Within r²SCAN, Se on the P site neighboring antisite P on the In sublattice (Se_P–P_In) in cubic InP (F-43m, No. 216) (in its lowest form at each charge) (remark: the pair may not be bound) is found to have a lowest eigenvalue of the elastic dipole tensor in charge state +2, with the Fermi level at the VBM (positive for lattice expansion) of -3.4 eV, an intermediate principal value of the force dipole tensor (elastic dipole, positive for dilation of the crystal) in the +2 charge state, EF at the valence band top of -3.4 eV and a largest elastic dipole eigenvalue at charge +2, Fermi energy at the valence-band maximum (positive if the lattice expands) of 7.7 eV. Within HSE06+rVV10 on r²SCAN+rVV10 geometries, one Sr atom on free-standing nanoporous graphene with a F-terminated one-ring pore (6 C atoms removed, 6 rim atoms each bonded to one F) (remark: not checked against measurements; a trap on the path costs more to leave; leaving the opening costs more) is found to have a ΔE‡ for passage through the sheet, relative to the landing site of 0.31 eV.